DFT results

- Mg4CoPt3Sb4 in P-43m: PET-OMat-S (machine-learned potential) shear modulus (Hill average) 31.18 GPa, Young's modulus (Hill average) 83.62 GPa, highest zone-centre vibration of the computed cell 266.9 cm⁻¹, energy of mixing from MgCoSb and MgPtSb in the F-43m structure -6.920 meV/atom, Poisson's ratio (Hill average) 0.341, longitudinal speed of sound in a polycrystal 3.966 km/s
- Sn$_2$Al$_4$Ca$_3$ in P-62m: MACE-MPA-0 (machine-learned potential) shear modulus (Hill average) 22.30 GPa, Young's modulus (Hill average) 57.61 GPa, elastic constant C11 70.86 GPa, elastic constant C12 34.54 GPa, elastic constant C13 31.60 GPa, elastic constant C33 77.91 GPa
- ordered CuAl$_{0.5}$In$_{0.5}$W$_2$O$_8$ in C2: PET-MAD-S 1.6 (machine-learned potential) shear modulus (Hill average) 51.79 GPa, Young's modulus (Hill average) 137.2 GPa, highest zone-centre vibration of the computed cell 859.1 cm⁻¹, energy of mixing from CuInW2O8 and CuAlW2O8 in the C2/c structure 11.68 meV/atom, Poisson's ratio (Hill average) 0.325, longitudinal speed of sound in a polycrystal 5.041 km/s
- ZrMoCN in P31m: PET-OMAD-S (machine-learned potential) shear modulus (Hill average) 115.6 GPa, Young's modulus (Hill average) 300.8 GPa, elastic constant C11 369.3 GPa, elastic constant C12 210.2 GPa, elastic constant C13 148.6 GPa, elastic constant C33 525.4 GPa
- CaB$_2$Se$_4$ in Cccm: SevenNet-0 (machine-learned potential) shear modulus (Hill average) 17.02 GPa, Young's modulus (Hill average) 43.80 GPa, Poisson's ratio (Hill average) 0.287, longitudinal speed of sound in a polycrystal 3.685 km/s, transverse speed of sound in a polycrystal 2.015 km/s, elastic Debye temperature 241.1 K
- CuBaP in I4$_1$md: PET-OMat-S (machine-learned potential) shear modulus (Hill average) 29.59 GPa, Young's modulus (Hill average) 75.96 GPa, elastic constant C11 94.32 GPa, elastic constant C12 40.11 GPa, elastic constant C13 34.20 GPa, elastic constant C33 122.5 GPa
- ZnZr$_4$C$_2$Sb in P-6m2: MACE-MPA-0 (machine-learned potential) shear modulus (Hill average) 59.28 GPa, Young's modulus (Hill average) 152.5 GPa, elastic constant C11 217.8 GPa, elastic constant C12 95.08 GPa, elastic constant C13 74.31 GPa, elastic constant C33 164.6 GPa
- MoTiSi$_2$ in C2/m: PET-MAD-S 1.6 (machine-learned potential) shear modulus (Hill average) 56.11 GPa, Young's modulus (Hill average) 150.3 GPa, Poisson's ratio (Hill average) 0.340, longitudinal speed of sound in a polycrystal 6.346 km/s, transverse speed of sound in a polycrystal 3.127 km/s, elastic Debye temperature 429.0 K
- CsRbPtH2 in R3m: MACE-MPA-0+D3(BJ) (machine-learned potential) shear modulus (Hill average) 4.28 GPa, Young's modulus (Hill average) 11.71 GPa, elastic constant C11 21.68 GPa, elastic constant C12 13.42 GPa, elastic constant C13 9.61 GPa, elastic constant C33 23.85 GPa
- TaTi$_3$C$_2$As$_2$ in P3m1: DFT-PBEsol shear modulus (Hill average) 94.87 GPa, Young's modulus (Hill average) 244.8 GPa, elastic constant C11 266.1 GPa, elastic constant C12 159.1 GPa, elastic constant C13 145.4 GPa, elastic constant C33 323.5 GPa
- CoTi$_3$ in Immm: PET-OMat-S (machine-learned potential) shear modulus (Hill average) 49.39 GPa, Young's modulus (Hill average) 130.7 GPa, Poisson's ratio (Hill average) 0.323, longitudinal speed of sound in a polycrystal 5.789 km/s, transverse speed of sound in a polycrystal 2.962 km/s, elastic Debye temperature 401.1 K
- CsTe in Pbam: DFT-PBEsol shear modulus (Hill average) 8.86 GPa, Young's modulus (Hill average) 21.88 GPa, Poisson's ratio (Hill average) 0.235, longitudinal speed of sound in a polycrystal 2.248 km/s, transverse speed of sound in a polycrystal 1.323 km/s